Simulation summary

## free-standing ZrO₂ slab (parent phase: polar orthorhombic Pca21, orientation: (111), cation layers: 2), polar axis along c, 4 H₂O adsorbed on each surface per 46 Å² cell
r2SCAN+rVV10 results
remark: not checked against measurements; includes the effect of the field from its faces' net charge
excess stress per surface in the direction of the 7.17 Å cell edge (positive values tensile): -0.51 N/m
surface excess stress per side of the slab, at right angles to the 7.17 Å cell axis (negative if compressive): 0.26 N/m
unsigned excess shear stress τ per film face along the cell's 7.17 Å side: 0.32 N/m